PBEsol ΔSCF on r2SCAN+rVV10 geometries predicts that a Hf atom (bonded to 4 Cl, and to 2 O of the surface) of intact adsorbed HfCl4 on bare (010) β-Ga2O3 (coverage 0.73 per nm²) (remark: its lab check passed, but had no case like this; the surface is metastable, as it has a lower form; its calibration, in a metal, may not carry over; at best metastable, as a reacted form is lower; a bond of the surface opens; less sure for a transition metal in a compound) has a Hf 4f7/2 core-level binding energy (CLBE, from the surface's pre-adsorption vacuum level, aligned to one measured peak) of 22.64 eV.

PBEsol ΔSCF on r2SCAN+rVV10 geometries predicts that a surface Hf atom (bonded to 2 F and 3 O, and to 2 F of the adsorbate; 0.8 Å below the adsorbate-free surface's top heavy atom) beside reacted F2 (split into 2 × F (on Hf)) on (001) facet of monoclinic-phase HfO2, fluorinated to 7.6 bridging F per nm² (coverage 0.95 per nm²) (remark: its lab check passed, but had no case like this; one of several forms of this termination; the surface is metastable, as it has a lower form; its calibration, in a metal, may not carry over; other products may be lower; less sure for a transition metal in a compound) has a Hf 4f7/2 core-level binding energy (CLBE, from the surface's pre-adsorption vacuum level, aligned to one measured peak) of 22.88 eV.

r2SCAN ΔSCF on r2SCAN+rVV10 geometries predicts that a Hf atom (bonded to 4 O, and to 2 Cu of the surface) of intact adsorbed Hf(OtBu)4 on pristine copper (111) substrate (coverage 0.67 per nm²) (remark: its lab check passed, but had no case like this; its calibration, in a metal, may not carry over; less sure for a transition metal in a compound) has a Hf 4f7/2 core-level binding energy (CLBE, Fermi-level reference, aligned to one measured peak) of 15.98 eV.

RPBE ΔSCF on r2SCAN+rVV10 geometries gives a Hf atom (in C12H35HfN4; bonded to 4 N, and to O of the surface) of reacted Hf(NEtMe)4 (turned into C12H35HfN4 (with H3 from the slab, on O)) on O-terminated TiN(111) (1 ML of O on the sites of the next N layer, with H on one third of the O atoms) (coverage 0.62 per nm²) (remark: its lab check passed, but had no case like this; an idealized termination; its calibration, in a metal, may not carry over; other products may be lower; less sure for a transition metal in a compound) a Hf 4f7/2 core-level binding energy (CLBE, Fermi-level reference, aligned to one measured peak) of 16.92 eV.